- trigonal SrLaAl2Si2 [#164]: PET-OMAD-S (machine-learned potential) shear modulus (VRH average) 39.07 GPa, aggregate Young's modulus Y (VRH) 96.63 GPa, single-crystal elastic constant C11 126.7 GPa, single-crystal elastic constant C12 46.83 GPa, single-crystal elastic constant C13 37.41 GPa, single-crystal elastic constant C33 74.93 GPa